First-principles data

Within r²SCAN on HSE06 geometries, lanthanum incorporated on the zirconium sublattice neighboring hydrogen in an interstitial position (La<sub>Zr</sub>–H<sub>i</sub>) in ordered Hf<sub>0.5</sub>Zr<sub>0.5</sub>O<sub>2</sub> (Pc) (polar orthorhombic phase, Hf and Zr in alternate (001) planes, charge +1, spin 1/2, about C1 symmetry, nucleus: O with 1 O at 2.07 Å, 2 Hf at 2.19 to 2.34 Å and 2 Zr at 2.22 to 2.26 Å, 2.07 Å from the atom with the most spin) (remark: a lower, rearranged state exists) is found to have an e²qQ/h for ¹⁷O of -6.04 MHz and a Voronoi spin population of the atom of 0.387 electrons.

Within LAK on r²SCAN geometries, Zn-doped Si<sub>3</sub>Ge (P-4m2, 2.08% of Si sites substituted, 7.5×10²⁰ cm⁻³) (chemically ordered alloy, neutral supercell dopants, site coordinated by 2 Si + 2 Ge, host r2SCAN lattice constants, mm2 site symmetry, SOC neglected) (remark: not checked against measurements; another form is close in energy, and other methods may prefer it; its carriers are neither clearly free nor bound) is found to have a separation above the conduction band edge of the valley at 0.33 of the way from Γ to Z, undoped host of 0.156 eV and a change upon doping in the energy offset from the CBM of the conduction valley at fractional position 0.33 on the path from Γ to Z of 0.008 eV.

Within r²SCAN on r²SCAN+rVV10 geometries, a surface Zr atom (bonded to 6 O, and to S of the adsorbate; 1.1 Å below the adsorbate-free surface's top heavy atom) beside intact adsorbed MeSH on bare monoclinic-phase ZrO<sub>2</sub> (-111) substrate (0.75 nm⁻² coverage) (remark: at best metastable, as a reacted form is lower) is found to have a net Bader charge of the zirconium atom in the ground state of 2.62 e and a q<sub>Bader</sub>(Zr) with the core hole (hole charge included) of 2.63 e.

Within hybrid DFT (HSE06), the selenium–vacancy pair (Se<sub>Si</sub>–V<sub>Si</sub>) in diamond cubic silicon (Fd-3m) (most stable geometry for each charge state) (remark: the spin is unsure) is found to have a CTL (0/-1) referenced to the valence band edge, cell volume changed hydrostatically by -1.5% of 0.986 eV, a CTL (0/-1) referenced to the valence band edge, cell volume changed hydrostatically by +1.5% of 1.077 eV, an ε(0/-1) − E<sub>VBM</sub> at -2% (001) biaxial strain, lowest-energy orientation of 0.759 eV, a (0/-1) charge transition level above the VBM at -1% strain under uniaxial stress along [110], most favorable defect orientation of 0.883 eV and a (0/-1) charge transition level above the VBM at +1% strain under uniaxial stress along [110], most favorable defect orientation of 1.005 eV.

Within DD-RSH-CAM, Pd on Si's site in Si2CN4 (Aea2) (remark: the carriers may be the host's own; a charge may not be stable) is found to have a q<sub>max</sub> (stable charge states) of 2 e.

Within HSE06 on r²SCAN geometries, an O atom (bonded to 2 In and 1 Ga; 2.71 Å from the defect) at an O vacancy holding one H (charge +1; as H on metal; the missing O was bonded to 1 In, 2 Ga and 1 Zn; nearest metals Ga at 1.8 Å, Zn at 2.2 Å, In at 2.4 Å, Ga at 3.1 Å and Zn at 3.5 Å) in amorphous In-Ga-Zn oxide (In:Ga:Zn = 2:3:1) (remark: such values missed their lab check; a learned potential made the glass; includes a lasting rearrangement of the glass) is found to have a C_Q(¹⁷O) of 5.24 MHz.

Within PBEsol on HSE06 geometries, magnesium incorporated on the aluminum sublattice neighboring zinc incorporated on the aluminum sublattice (Mg<sub>Al</sub>–Zn<sub>Al</sub>) in 2H-aluminum nitride (charge -1, spin 1/2, about Cs symmetry, nucleus: N with 3 Al at 1.85 to 1.88 Å and 1 Zn at 1.99 Å, 3.2 Å from the atom with the most spin, mean of 2 alike) is found to have an isotropic ¹⁴N hfcc of 2.99 MHz, an axial part b of the ¹⁴N hyperfine interaction (A∥ = a<sub>iso</sub> + 2b) of 3.98 MHz, a quadrupolar coupling constant C<sub>Q</sub> for nitrogen-14 of 1.08 MHz and a Voronoi spin population of the atom of 0.079 electrons.

the aqueous cleavage of the Zr-O bond of Zr(OH)3-OZr(OH)3 (a cluster model of ZrO2) by F⁻ (6 further explicit waters, etchant at 1 mol/L, an alternative to the lowest path found, a path on which the metal first binds the new group) was studied in r²SCAN-D4/SMD//B3LYP-D4 (remark: this method missed its lab check; the metal has fewer neighbors than in many solids, so may react far more easily than its film; the metal may hold too few waters; ωB97M-V's barriers on metals are below measured ones; forms with a further bridge, which can be much lower, were left out), where its ΔG‡(25 °C, largest rise from reactants or any earlier minimum) equals 50.3 kJ/mol.

gaseous SiOI2 (name: diiodooxosilicon) was studied in binary-encounter-Bethe (BEB) theory on Hartree-Fock orbitals with an ωB97M-V threshold (remark: this method missed its lab check), where its maximum total electron-impact ionization cross section equals 13.3 Å².

SiHI2 adsorbed on Si-terminated PtSi(011) (axes b < a < c) precovered with 4.4 PF3 per nm² (1.58 nm² of surface per periodic cell) was studied in rev-vdW-DF2 (remark: the layer rearranges into a lower form than its reference; an adsorbed state may be short-lived; the search may have missed a lower arrangement of the layer), where its d(I_ads–Si_surf), shortest equals 2.73 Å, its minimum Si-Si bond length between adsorbate and surface equals 2.41 Å, its maximum I–Si bond distance in the adsorbate equals 2.55 Å and its Si-H bond length of the adsorbed species equals 1.49 Å.

Within r²SCAN+rVV10, the reaction MoOCl4 → MoOCl3* + Cl* (dissociative adsorption) on clean platinum (111) surface (cell cross-section 1.07 nm² parallel to the surface) (remark: not checked against measurements; its electronic state is in doubt; the path was followed in a higher electronic state) is found to have a product energy referenced to the separated reactants of -2.96 eV.

Within DFT (r2SCAN), La interstitial in a-ZrSiO<sub>4</sub> (total charge +3, sample mean over the set of cells) (remark: a learned potential made the glass) is found to have a QTAIM charge of La at the start of migration of 2.30 e, a total magnetisation at the starting point of the migration path of 0.0 Bohr magnetons, a minimum La–neighbour separation at the beginning of the migration path of 2.31 Å and an E<sub>strain</sub> of the glass (initial state of migration) of 3.45 eV.

Within RPBE//rev-vdW-DF2, the elementary step CH<sub>3</sub>CH(CH<sub>3</sub>)OH* → CH<sub>3</sub>CH(CH<sub>3</sub>)O* + H* on Cl-covered Ru(0001) with 5.9 preadsorbed Cl atoms per nm² (1.02 nm² of surface per periodic cell) is found to have an E<sub>TS</sub> − E<sub>IS</sub>, with the adsorbed reactant as initial state of 1.10 eV and a transition-state energy relative to that on the clean surface, both referenced to the gas phase of 0.33 eV.

the reaction Si2H6* + Cl* → SiH3SiH2* + HCl* on Ni-terminated δ-Ni2Si(100) (axes b < a < c) precovered with 5.7 Cl per nm² (1.05 nm² of surface per periodic cell) was studied in rev-vdW-DF2 (remark: this method missed its lab check on clean surfaces' barriers; the layer rearranges into a higher form than its reference, and a lower one may exist; it may split as it lands), where its E<sub>TS</sub> − E<sub>IS</sub>, with the reactants adsorbed separately as the initial state equals 1.49 eV.

N on O's site next to N on O's site in Si2N2O (Cmc21) (charge -1, spin 1/2, about Cs symmetry, nucleus: Si with 4 N at 1.70 to 1.73 Å, 1.7 Å from the atom with the most spin, mean of 2 alike) was studied in PBEsol on HSE06 geometries (remark: this charge is never the stable one), where its Voronoi spin population of the atom equals 0.003 electrons.

the gas-phase formation of Sn(OH)<sub>4</sub> and HCl from Sn(OH)<sub>3</sub>Cl and H<sub>2</sub>O by protonolysis was studied in transition-state theory with Eckart tunneling on ωB97M-V//ωB97X-D3(BJ) (remark: this method missed its lab check on rates), where its log10 of the per-collision reaction probability at 100 °C in the high-pressure limit equals -10.7, its log10 of the per-collision reaction probability at 200 °C in the high-pressure limit equals -9.6, its log10 of the per-collision reaction probability at 300 °C in the high-pressure limit equals -8.8 and its log10 of the per-collision reaction probability at 400 °C in the high-pressure limit equals -8.2.

Al/Mo co-substituted HfO<sub>2</sub> (monoclinic, P21/c) with cation fractions of 6.25% and 3.12%, respectively (relaxed lattice parameters and positions (zero stress), one Hf<sub>29</sub>Al<sub>2</sub>MoO<sub>64</sub> SQS, no configurational averaging) was studied in r²SCAN+rVV10, where its O effective coordination number equals 3.3 and its mean O bond length equals 2.100 Å.

C on O's site in α-Al2O3 (R-3c) (net spin 1 μB at charge -1 and 0 μB at charge -2, in a metastable form at charge -1) was studied in DD-r²SCAN (remark: such barriers missed their lab check, and real ones can be far lower), where its classical e⁻ capture barrier (CCD curve crossing, q<sub>initial</sub> = -1) equals 1.83 eV and its Marcus activation energy for electron capture by the defect in charge state -1 equals 1.78 eV.

Within hybrid DFT (HSE06), aluminum incorporated on the gallium sublattice neighboring calcium incorporated on the gallium sublattice (Al<sub>Ga</sub>–Ca<sub>Ga</sub>) in alpha-gallium nitride (charge +1, spin 1, about C1 symmetry, nucleus: N with 3 Ga at 1.96 to 1.98 Å and 1 Ca at 2.27 Å, with the most spin) is found to have a p-orbital spin population in the atom's PAW sphere of 0.495 electrons.

Within DD-r²SCAN, Ru on Si's site in 3C-SiC (F-43m) (net spin 1 μB at charge +1 and 0 μB at charge 0) (remark: such values missed their lab check) is found to have a vertical optical emission energy, conduction band to defect, charge +1 before capture of 1.40 eV, a vertical photoionization energy for electron emission from charge state 0 of 1.86 eV, a vertical transition energy for radiative hole capture, initial charge state 0 of 0.74 eV and an E<sub>abs</sub> for hole photoemission to the valence band from q = +1 (vertical) of 1.20 eV.

Within r²SCAN+rVV10, the etch step *Hf + *OH + HF(g) → *Hf-F + H2O(g) (HF turning OH into H2O) on aminated monoclinic HfO<sub>2</sub>(001), with 3.8 bridging NH<sub>2</sub> and 3.8 bridging OH per nm² (simulation cell with a 1.06 nm² cross-section parallel to the surface) (remark: not checked against measurements; other bonds change too; the path doesn't form the gaseous product; the surface is metastable, as it has a lower form) is found to have an E<sub>a</sub>,rev (from the adsorbed products) of 0.31 eV.

The reaction Si-O + HCl → Si-Cl + H-O of one molecule with one Si-O bond in amorphous Hf2Si2O5N2 (at one 1.6 Å bond picked for a low transition state and for a low product, with the attacked Si bonded to 3 O and 1 N, and the leaving O to 1 Si and 1 Hf at an angle of 137° to the bond) was studied in r²SCAN on r²SCAN+rVV10 geometries (remark: barely checked against measurements; a learned potential made the glass; probably about 0.2 eV too low, to judge by coupled cluster on molecules; the search is unsure in glasses with a metal; the attacked bond doesn't fully break; a higher saddle may lie on the way), where its transition-state energy relative to the gas-phase molecule and pristine glass equals 0.89 eV.

Within ωB97M-V/C-PCM//B3LYP-D4, the aqueous MoO<sub>2</sub>(OH)-OMoO<sub>2</sub>OH + Cl⁻ reaction (Mo–O cleavage, MoO<sub>3</sub> cluster model) (3 additional explicit waters, etchant concentration 1 mol/L, via initial coordination of the entering group to the metal) (remark: this method missed its lab check; the vibrations don't confirm a saddle; the metal has fewer neighbors than in many solids, so may react far more easily than its film; the metal may hold too few waters; ωB97M-V's barriers on metals are below measured ones; forms with a further bridge, which can be much lower, were left out) is found to have a ΔG‡(25 °C, largest rise from reactants or any earlier minimum) of 55.3 kJ/mol and a common logarithm of the transition-state theory (TST) rate per bond per second in 1 molar etchant at 25 °C of 3.1.

The etch step (*Ge)2(*GeH)Ge(SH) + H2O(g) → (*Ge)2Ge(OH)(SH) + *GeH2 (H2O breaking the Ge-Ge dimer bond) on Ge(100)-(2×1) with one SH and one H on each dimer, all SH on the same side of the dimer row (site Ge starting with bonds to S at 2.26 Å and to Ge at 2.45, 2.46, 2.50 Å, 1.28 nm² cell) was studied in ωB97M-V//r²SCAN+rVV10 (remark: r2SCAN+rVV10 missed its lab check on barriers), where its forward activation barrier starting from the adsorbed reactant equals 1.39 eV, its transition-state energy relative to the separated reactants equals 1.02 eV and its E<sub>b</sub>,rev equals 1.18 eV.

a perovskite (BaTiO<sub>3</sub>)_8 cell with 1 H inserted interstitially and Sc occupying 1 of the Ti positions (most stable configuration found, fully relaxed, P1 symmetry, pseudocubic a ≤ b ≤ c) was studied in PBEsol on r²SCAN+rVV10 geometries (remark: this method missed its lab check), where its optical relative permittivity parallel to a equals 5.75, its high-frequency dielectric constant along b equals 5.56 and its ε<sub>∞</sub> (E ∥ c) equals 5.45.

An N atom (in H3N2; bonded to H and N, and to Pd of the surface) of the adsorbed product of the step N2H4 → NHNH2* + H* (N2H4 dissociates at a bond to H) on bare Pd(111) slab (0.95 nm⁻² coverage) was studied in r²SCAN ΔSCF on r²SCAN+rVV10 geometries (remark: not checked against measurements; the product may have lower forms), where its vacuum-referenced N 1s binding-energy shift (work function of the adsorbate-free surface added) vs. gas-phase N<sub>2</sub>H<sub>4</sub> (N bonded to 2 H and N) equals -2.65 eV, its N 1s core-level shift in the initial-state approximation (referenced to N bonded to 2 H and N in gas-phase N<sub>2</sub>H<sub>4</sub>, with the pre-adsorption work function added) equals 2.12 eV and its core-hole relaxation part of the work-function-corrected ΔE<sub>B</sub>(N 1s) w.r.t. N attached to 2 H and N in gas-phase N<sub>2</sub>H<sub>4</sub> (adsorbate-free surface's φ added) equals -4.77 eV.

Within optB88-vdW//rev-vdW-DF2, Al(CH<sub>3</sub>)<sub>3</sub> adsorbed on Al/Ni-terminated NiAl(110) precovered with 1.2 dmap per nm² (1.64 nm² cell, dmap: 1-dimethylamino-2-propoxide) (remark: the same calculation in rev-vdW-DF2 missed its lab check on clean surfaces; the layer rearranges into a lower form than its reference; the search may have missed a lower arrangement of the layer; the clean surface's cell may differ in width; it binds differently on the clean surface) is found to have a weakening of adsorption relative to the clean surface (positive if weaker) of -0.21 eV.

Within CCSD(T)//ωB97X-D3(BJ), gaseous OsOF4 (name: tetrafluorooxoosmium) (remark: not checked against measurements) is found to have a vertical ionization potential of 11.31 eV, an adiabatic ionization energy (AIE) of 11.07 eV, a vertical electron affinity of 2.47 eV, an adiabatic electron affinity (AEA) of 3.40 eV and an anion VDE of 3.88 eV.

Within DFT (r2SCAN), cobalt in an interstitial position (Co<sub>i</sub>) in orthorhombic titanium disilicide (TiSi<sub>2</sub>) (Cmcm) is found to have a Co Bader charge of -2.06 e, a Co magnetic moment of 0 Bohr magnetons, a trace of the relaxation volume tensor of 13.2 Å³ and a shortest Co-Si interatomic distance of 2.10 Å.

Within HSE06 ΔSCF on r²SCAN geometries, a Zn atom (neighbours O at 1.93, 2.04, 2.07, 2.22, 2.40 and 2.41 Å; nearest metal Ga at 2.98 Å) in amorphous oxide of Ga and Zn in the atomic ratio 5:1 (quenched sample no. 3, free of defects) (remark: not checked against measurements; a learned potential made the glass) is found to have a Zn 2p core-level binding energy shift relative to the Zn average in the defect-free film of 0.10 eV.

perovskite BaTiO<sub>3</sub> with 1 Ba replaced by Nd and 1 Ti by Al in a supercell of 8 formula units (one special quasirandom structure, stress-free) was studied in HSE06 on r²SCAN+rVV10 geometries (remark: not checked against measurements; the frozen 4f shell biases this method), where its ΔE<sub>f</sub> w.r.t. 0.875 BaTiO<sub>3</sub> + 0.125 NdAlO<sub>3</sub> (both perovskite) equals 129.7 meV per formula unit.

S on P's site next to a vacancy of P in zinc-blende InP (F-43m) (charge +1, spin 1/2, about C1 symmetry, nucleus: P with 4 In at 2.54 to 2.56 Å, 2.56 Å from the atom with the most spin) was studied in hybrid DFT (HSE06) (remark: this charge is never the stable one; the isotropic part lacks core polarization), where its A<sub>iso</sub>(³¹P) equals 132 MHz and its axial hyperfine parameter b of phosphorus-31 (with A∥ = a + 2b) equals 23.5 MHz.